Calculated properties

PBEsol on HSE06 geometries predicts that a Ge(Al) center in corundum (Al2O3) (charge -2, spin 1/2, about C3 symmetry, nucleus: Al with 6 O at 1.84 to 2.00 Å, 4.52 Å from the atom with the most spin, mean of 3 alike) (remark: this charge is never the stable one; the isotropic part lacks core polarization) has a ²⁷Al Fermi contact coupling A_iso of 10.6 MHz and a ²⁷Al dipolar hyperfine coupling b (A∥ = a_iso + 2b) of 0.64 MHz.
HSE06 gives a Ge(N) center in AlN (aluminum nitride) (charge +1, spin 1, about Cs symmetry, nucleus: Al with 3 N at 1.84 to 1.87 Å and 1 Ge at 2.32 Å, 2.32 Å from the atom with the most spin, mean of 2 alike) (remark: the isotropic part lacks core polarization) a ²⁷Al Fermi contact coupling A_iso of 31.2 MHz and a ²⁷Al dipolar hyperfine coupling b (A∥ = a_iso + 2b) of 8.36 MHz.